First-principles data

Task: estimate the r²SCAN+rVV10 result for AuNaTe in Pnma (remark: without LO-TO splitting).
Answer: ω_max(Γ) 193 1/cm

Q: What does DFT (PBE) give for Ac2Cu in I4/mmm?
A: The cell volume per atom is 33.6 Å³/atom.

Task: estimate the HSE06 hybrid DFT result for silicon diselenide (SiSe2) in R3.
Answer: calculated band gap 3.41 eV
Experiment gives SiSe2 (phase not stated) a band gap of 2.4 eV.

Q: What does DFT (PBEsol) give for MgGa2ZrN4 in R3m?
A: The maximum e_33 over all orientations is 1.99 C m⁻², the maximum longitudinal piezoelectric strain coefficient d is 10.2 pC/N, the maximum longitudinal piezoelectric voltage coefficient is 43.5 mV m/N, the maximum shear piezoelectric coefficient over all crystal orientations is 20.5 pC/N, the d_h is 0.1 pC/N and the highest electromechanical coupling k² of a plate in the thickness-longitudinal mode is 4.9 %.